Computed values

cubic SrSnO3 (-1% uniaxial deformation along [111]) was studied in LDA, where its direction-averaged hole mass m_h (harmonic mean) equals 0.976 m₀. Within PW91, AuIn3 [C2/m] (-2.25% biaxial strain in the (001) plane, other dimensions held) (remark: doubtful) is found to have a Fermi velocity averaged over the Fermi surface of 9.621 10⁵ m/s and an E_strain of 6.698 meV atom⁻¹. hexagonal NiSb (+1% uniaxial deformation along [0001]) was studied in r2SCAN, where its mean density of states in a window of roughly ±0.2 eV centred on E_F equals 0.442 states/eV per atom, its Fermi velocity averaged over the Fermi surface equals 6.712 10⁵ m/s, its E_strain equals 0.632 meV atom⁻¹ and its stress along the uniaxial loading direction (positive for tension) equals 1.466 GPa. NbRu3O8 [R-3] was studied in PBEsol (remark: doubtful: it includes the strain energy of another functional's geometry), where its heat of formation equals -1.41 eV/atom. Within LDA, a nanosheet of BiSb3S6 (+1% in-plane uniaxial strain perpendicular to the shortest lattice vector) is found to have a computed minimum vertical band gap of 1.439 eV. TaGe [I41md] was studied in PET-MAD-S 1.6 (machine-learned potential), where its elastic stiffness coefficient c44 equals 132.8 GPa and its Hill-averaged Poisson ratio equals 0.227. Within PBEsol, layered perovskite Rb2MnF4 ((001) biaxial strain, ε = -0.75%) is found to have a total magnetic moment per atom of 0.00 Bohr magnetons per atom. Within r2SCAN+rVV10, InB2N3 [Cmcm] is found to have a cell volume per atom of 10.2 Å^3/atom. Within rev-vdW-DF2, InAlSeTe [P3m1] (+0.8% biaxial strain in the (0001) plane) is found to have a lattice parameter along the a axis of 4.088 Å, a cell parameter along the c axis of 17.04 Å, a crystallographic density D_x of 4.692 g/cc, a mean distance to the closest neighbouring atom of 2.669 Å, a smallest first-neighbour distance of selenium of 2.571 Å and a maximum distance from Se to its first-shell neighbors of 2.685 Å. Within PBE+U, LiCoMnF6 [P321] is found to have a largest single-site spin moment (m_max) of 3.830 Bohr magnetons. A nanosheet of IrBr3 was studied in r2SCAN (remark: without LO-TO splitting), where its ω_max(Γ) equals 223 cm⁻¹. zinc-blende CdTe [F-43m] (+1.2% biaxial strain in the (001) plane) was studied in PBE+D3(BJ), where its lowest zone-center optical phonon frequency (negative if imaginary) equals 143.3 cm⁻¹.